The initial uptake of HfCl4 after the inhibitor bis(dimethylamino)dimethylsilane (100 Pa; a layer with a one-molecule gap in each cell wherever it stays) on bare Pt(111) surface relative to amorphous SiO₂ with 4.1 OH nm⁻² (precursor pressure of 10 Pa) was studied in transition-state theory on optB88-vdW//r²SCAN+rVV10 (no better than guessing on published processes) (remark: r2SCAN+rVV10 missed its lab check on sticking probabilities; first steps on ideal surfaces, not a film's selectivity; one patch of a glass that a learned potential made; the slab has a lower form; this approach missed its lab check on selectivity; uptake on Pt(111) may be too high; uptake on SiO2 may be too high), where its log10 of the uptake rate ratio of Pt(111) to SiO₂ at 150 °C equals 0.1 and its log10 of the uptake rate ratio of Pt(111) to SiO₂ at 250 °C equals 0.5.